Within optB88-vdW//rev-vdW-DF2, the reaction MoH(EtCp)* → Mo(EtCp)* + H* on Mo(110) (remark: the same calculation in rev-vdW-DF2 missed its lab check) is found to have an energy barrier for the surface reaction from the adsorbed initial state of 0.34 eV. Within r2SCAN+rVV10//rev-vdW-DF2, the loss of one H atom from adsorbed CH3NH to the Ru(10-11) surface, leaving CH2NH* and H* (remark: the same calculation in rev-vdW-DF2 missed its lab check) is found to have an energy barrier for the surface reaction from the adsorbed initial state of 0.52 eV. the reaction NH* → H* + N* on Rh(211) was studied in r2SCAN+rVV10//rev-vdW-DF2 (remark: the same calculation in rev-vdW-DF2 missed its lab check; the slab's lower magnetic state isn't used), where its energy barrier for the surface reaction from the adsorbed initial state equals 1.08 eV. Within RPBE//rev-vdW-DF2, conversion of the ring species cyclo[CH2CH2CH2CH2CH2CH2]* to cyclo[CH2CH2CH2CH2CH2CH]* with release of H* onto W(110) (remark: the reactant is unbound in this method, so this means little) is found to have an energy barrier for the surface reaction from the adsorbed initial state of 0.92 eV. the elementary step CH3OH* + * → CH3O* + H* on C54-TiSi2(111) with Si termination was studied in RPBE//rev-vdW-DF2, where its energy barrier for the surface reaction from the adsorbed initial state equals 0.45 eV and its apparent activation energy relative to the gas-phase reactant equals 0.54 eV. the reaction CF3C(O)O* → CF2C(O)O* + F* on Ir(111) was studied in r2SCAN+rVV10//rev-vdW-DF2 (remark: the same calculation in rev-vdW-DF2 missed its lab check; the barrier may be too low, as DFT didn't follow the whole path), where its energy barrier for the surface reaction from the adsorbed initial state equals 1.49 eV. Within r2SCAN+rVV10//rev-vdW-DF2, the reaction CH3CH(CH)NCHCH* → CH3C(CH)NCHCH* + H* on Ni/Si-terminated NiSi(010) (axes b < a < c) (remark: the same calculation in rev-vdW-DF2 missed its lab check) is found to have an energy barrier for the surface reaction from the adsorbed initial state of 0.94 eV. C2H4(ads) → CH2CH(ads) + H(ads) on Si-terminated NbSi2(10-12) was studied in rev-vdW-DF2 (remark: this method missed its lab check), where its energy barrier for the surface reaction from the adsorbed initial state equals 0.85 eV and its apparent activation energy relative to the gas-phase reactant equals -0.31 eV. Within RPBE//rev-vdW-DF2, the elementary step CHCHCHCCH* → CHCHCCH* + CH* over the Si termination of hexagonal MoSi2(10-11) is found to have an energy barrier for the surface reaction from the adsorbed initial state of 1.50 eV.